tetragonal AgAlSe2 in #84 was studied in r²SCAN, where its C33 equals 48.19 GPa, its C44 equals 2.57 GPa, its Poisson's ratio (Hill) equals 0.282, its polycrystalline P-wave velocity equals 2.099 km s⁻¹, its shear sound speed (polycrystalline) equals 1.156 km s⁻¹ and its θD from the mean sound velocity equals 123.5 K. trigonal TiPt2S2Se4 in #156 was studied in rVV10, where its C33 equals 34.97 GPa, its C44 equals 17.29 GPa and its Poisson's ratio (Hill) equals 0.264. Within PBEsol, hexagonal ReNi5 in #189 is found to have a C33 of 457.8 GPa, a C44 of 64.42 GPa, a Poisson's ratio (Hill) of 0.342, a polycrystalline P-wave velocity of 5.719 km s⁻¹, a shear sound speed (polycrystalline) of 2.804 km s⁻¹ and a θD from the mean sound velocity of 421.7 K. rhombohedral Ca2Rh3As in #166 was studied in PBEsol, where its C33 equals 228.7 GPa, its C44 equals 35.72 GPa, its orientationally averaged unscreened plasma frequency equals 3.744 eV, its Drude plasma frequency for light polarized in the basal plane equals 3.382 eV, its ħω_p,c equals 4.378 eV and its orientation-averaged ρλ product equals 15.68 10⁻¹⁶ Ω m². Within PBEsol, TiRh2Al3 in P4/mmm is found to have a C33 of 202.0 GPa, a C44 of 123.0 GPa, an orientationally averaged unscreened plasma frequency of 3.692 eV, a Drude plasma frequency for light polarized in the basal plane of 3.763 eV, a ħω_p,c of 3.545 eV and an orientation-averaged ρλ product of 16.30 10⁻¹⁶ Ω m². hexagonal Sc2AlN in #194 was studied in PBEsol, where its C33 equals 230.3 GPa, its C44 equals 74.72 GPa, its Poisson's ratio (Hill) equals 0.215, its polycrystalline P-wave velocity equals 7.947 km s⁻¹, its shear sound speed (polycrystalline) equals 4.790 km s⁻¹ and its θD from the mean sound velocity equals 628.4 K. rhombohedral HgSiF6 in #148 was studied in PBE0, where its C33 equals 51.84 GPa, its C44 equals 22.63 GPa, its Poisson's ratio (Hill) equals 0.214, its polycrystalline P-wave velocity equals 2.711 km s⁻¹, its shear sound speed (polycrystalline) equals 1.636 km s⁻¹ and its θD from the mean sound velocity equals 226.0 K. rhombohedral Ti2Cu2C in #166 was studied in PBEsol, where its C33 equals 205.9 GPa, its C44 equals 60.18 GPa, its orientationally averaged unscreened plasma frequency equals 2.576 eV, its Drude plasma frequency for light polarized in the basal plane equals 2.486 eV, its ħω_p,c equals 2.749 eV and its orientation-averaged ρλ product equals 21.56 10⁻¹⁶ Ω m². rhombohedral Sn3Ge2CPb2 in #160 was studied in PBEsol, where its C33 equals 86.72 GPa, its C44 equals 17.51 GPa, its maximum phonon frequency at Γ (simulation cell) equals 591.4 1/cm, its Poisson's ratio (Hill) equals 0.309, its polycrystalline P-wave velocity equals 3.234 km s⁻¹ and its shear sound speed (polycrystalline) equals 1.699 km s⁻¹. Within PBEsol, rhombohedral CsClF6 in #148 is found to have a C33 of 29.25 GPa, a C44 of 2.98 GPa, a Poisson's ratio (Hill) of 0.290, a polycrystalline P-wave velocity of 2.254 km s⁻¹, a shear sound speed (polycrystalline) of 1.227 km s⁻¹ and a θD from the mean sound velocity of 156.3 K. CaAg2InS4 in I-42m was studied in PBEsol, where its C33 equals 76.94 GPa, its C44 equals 6.27 GPa and its Poisson's ratio (Hill) equals 0.379. Within HSE06, tetragonal Cu2PS4 in #121 (remark: doubtful: it relaxed to a cell whose proportions differ from the given one's by over 8%) is found to have a C33 of 61.67 GPa, a C44 of 16.06 GPa, a Poisson's ratio (Hill) of 0.339, a polycrystalline P-wave velocity of 4.492 km s⁻¹, a shear sound speed (polycrystalline) of 2.218 km s⁻¹ and a θD from the mean sound velocity of 273.2 K.